SrPbWMoO8 (I-4, No. 82) (lattice fixed to that of BaSrWMoO8) was studied in mBJ, where its computed lowest direct bandgap equals 4.375 eV.

Within HSE06, ordered Ga0.375Al0.625P (P3m1, No. 156) is found to have a computed lowest direct bandgap of 2.571 eV.

KBaAs (F-43m, No. 216) was studied in PBEsol, where its computed lowest direct bandgap equals 1.276 eV.

Within SCAN, Sc2Hf2O7 (C2/m, No. 12) (lattice fixed to that of In2Hf2O7) is found to have a computed lowest direct bandgap of 4.989 eV.